DFT results

ScPd2AgAl2 [P-3m1] by r2SCAN → interband ε2 (0.5 eV) 80, interband ε2 (0.75 eV) 47, interband ε2 (1 eV) 23, interband ε2 (1.25 eV) 16, interband ε2 (1.5 eV) 13, interband ε2 (2 eV) 9.9